Compound  Symmetry  Case  Functional  Remark  Result  measured
BaSrMgSi2O7  P21  -  rigid-ion Morse (force field)  -  energy of mixing from Ba2MgSi2O7 and Sr2MgSi2O7 in the P-421m structure -1.530 meV/atom  -
ThAu2In  -  (110) film, about 12 Å thick, with Pd for the outermost Au  HSE  -  work function 3.28 eV  -
ZrTa8Nb2  -  (001) film, about 7 Å thick (on the ordered crystal's own axes), with W for the outermost Ta  GGA-PBEsol  -  density of states within about 0.2 eV of the Fermi level 1.012 states/eV per atom  -
Se4TeV  No. 2  free-standing 2D crystal, 1 layer  r2SCAN+D3(BJ)  -  mean distance to the nearest neighbour 2.543 Å; height between the outermost atoms 3.928 Å; lattice constant a 5.963 Å; lattice constant b 16.91 Å  -
delta-AuSn  No. 194  -  SCAN  -  calculated band gap 0.00 eV  band gap = 0 eV (B8_1, a metal, no gap)
O9Pb2SrTi3  No. 6  neutral vacant Pb site (Va_Pb) (site 1 of 2), 30-atom cell  GW (G0W0 from HSE06)  -  calculated widest gap near the Fermi level 2.088 eV; calculated gap between filled and empty levels 2.088 eV  -
(010)-oriented Mo11Ti surface  No. 65  6.6 Å film  r²SCAN  -  density of states within about 0.2 eV of the Fermi level 0.980 states/eV per atom  -
La3PSe2  C2/m  (010) surface, 12.7 Å film  GGA-PBEsol  -  work function 2.68 eV  -
AlPt2  -  (100) thin film, about 11 Å thick, with Ir for the outermost Pt  HISS  -  density of states within about 0.2 eV of the Fermi level 0.372 states/eV per atom  -
NbSbTi2  -  (110) thin film, about 10 Å thick (on the ordered crystal's own axes), with As for the outermost Sb  GGA-PBEsol  -  density of states within about 0.2 eV of the Fermi level 1.046 states/eV per atom  -
ZnP2  Pna21  (100) surface, 9.2 Å film  HSE  -  surface energy 0.53 J/m2  -
CoTa  No. 11  -  vdW-DF2  -  calculated band gap 0.00 eV  -
Co4Hf2ScSi4  No. 12  neutral vacant Hf site (Va_Hf), 33-atom cell  r2SCAN+rVV10  -  density of states within about 0.4 eV of the Fermi level 0.652 states/eV per atom  -
(11-20)-oriented BaPtZn surface  No. 187  8.8 Å film  HSE  -  work function 2.68 eV  -
(100)-oriented F5KNaNbO surface  No. 129  6.0 Å film  r²SCAN  -  surface energy 0.28 J/m2  -
geikielite (MgO3Ti)  -  (10-11) face, 4.2 Å film  HSE  -  calculated band gap 5.11 eV  bulk MgO3Ti (geikielite, R-3): band gap = 3.7 eV
Pt2Si  No. 139  Bi-on-Pt substitution (Bi_Pt), 1 in 32  GGA-PBEsol  -  substitution energy 4.07 eV  -
AcHLiSb  No. 156  neutral interstitial O atom (O_i), 32-atom cell, from the pure elements  GGA-PBEsol  -  formation energy -3.12 eV  -
AlB4Mo  No. 71  C-on-B substitution (C_B), 1 in 16  r²SCAN  -  lattice constant a 2.953 Å; lattice constant b 5.096 Å; lattice constant c 6.814 Å; mean distance from the doped site to its 3 nearest neighbours 1.651 Å; change in volume per atom -0.093 %  -
Ti3Cu  Pm-3m  V substituting for Ti, 1 in 24  r²SCAN  -  lattice constant a 3.953 Å; mean distance from the doped site to its 12 nearest neighbours 2.753 Å; change in volume per atom -0.778 %  -
Ga2MoTi3  No. 123  In-on-Ga substitution (In_Ga), 1 in 8  LDA  doubtful: it includes the strain energy of another functional's geometry  substitution energy 0.75 eV  -
(110)-oriented AgAl5Ni4 surface  No. 123  8.1 Å film  r2SCAN+rVV10  -  surface energy 1.81 J/m2  -
AlLiO6Pb2  No. 146  Hg-on-Li substitution (Hg_Li), 1 in 4  PET-MAD-S 1.6 (machine-learned potential)  -  substitution energy 3.58 eV  -
Au7Pd5  -  (100) thin film, about 13 Å thick ({10-12} on the underlying hexagonal axes), with Ag for the outermost Au  HISS  -  work function 4.90 eV  -